crystal  case  method  remark  result
unsupported 3-cation-layer slab model of the brookite TiO$_2$ (010) surface  hkl relative to a 9.2 Å × 5.4 Å × 5.1 Å cell, unpassivated  HSE06 on r2SCAN+rVV10 geometries  not checked against measurements; the k-mesh can miss a band edge  ionisation energy (mean of both faces) 8.57 eV; depth of the conduction band minimum below the vacuum level, averaged over both faces 3.84 eV; calculated energy gap (counting any surface states) 4.73 eV
antipolar Pbca Hf$_{0.5}$Zr$_{0.5}$O$_2$ (010) slab in vacuum (6 cation layers)  2 H$_2$O adsorbed on each side of the slab per 51 Å² cell, Hf and Zr on alternating planes, indexed to a 10.0 × 5.2 × 5.1 Å bulk cell  r2SCAN+rVV10  the same calculation in HSE06 missed its lab check; sensitive to the arrangement of H; the k-mesh can miss a band edge  ionization energy from the bulk VBM at the surface with the higher vacuum level 7.35 eV; bulk-referenced ionization potential on the side with the lower vacuum level 7.09 eV
substrate-free ZrO$_2$ film 4 cation layers thick, cut parallel to the (111) plane of the non-polar Pbcn crystal  hkl relative to a 5.0 Å × 5.6 Å × 5.2 Å cell, unpassivated  one-shot HSE06 on r2SCAN+rVV10 orbitals and geometries  this method missed its lab check; the Pbcn crystal isn't quite a minimum; it may have no barrier to the lower form; only metastable; the k-mesh can miss a band edge  ionisation potential from the bulk valence band maximum averaged over the two faces 8.27 eV
antipolar Pbca HfO$_2$ (001) slab in vacuum (6 cation layers)  indexing cell 10.0 × 5.2 × 5.0 Å, biaxial strain: +1.5%, adsorbates: none  one-shot HSE06 on r2SCAN+rVV10 orbitals and geometries  this method missed its lab check; the k-mesh can miss a band edge  ionisation potential from the bulk valence band maximum averaged over the two faces 8.18 eV
7-cation-layer free-standing (001) slab of C2/m θ-Al$_2$O$_3$  hkl relative to a 11.8 Å × 2.9 Å × 5.6 Å cell, unpassivated  r2SCAN+rVV10  not checked against measurements; the k-mesh can miss a band edge  ionisation potential referenced to the higher of the two faces' vacuum levels 8.63 eV; ionization potential (IP) at the face with the lower vacuum level 6.85 eV; electron affinity (E$_{vac}$ − E$_C$), higher-E$_{vac}$ face 4.95 eV; lower-vacuum-level-side electron affinity 3.18 eV; calculated energy gap (counting any surface states) 3.67 eV
freestanding (001)-oriented ZrO$_2$ thin film 6 cation layers thick, cut from the ferroelectric orthorhombic Pca2_1 phase  1×2 slab, polar c axis, OH⁻ and H⁺ adsorbed on the positive and negative faces respectively (2 each), 1 Sr-for-Zr substitution and 1 O vacancy, counts per 53 Å² cell, dopants mid-slab  r2SCAN+rVV10  not checked against measurements; sensitive to the arrangement of H; the k-mesh can miss a band edge  IP of the P+ surface 6.51 eV; E$_{vac}$ − E$_{VBM}$ at the negative polar surface 7.00 eV; electron affinity χ of the positively poled surface 2.59 eV; electron affinity (EA) on the face with negative polarisation charge 3.08 eV; calculated energy gap (counting any surface states) 3.93 eV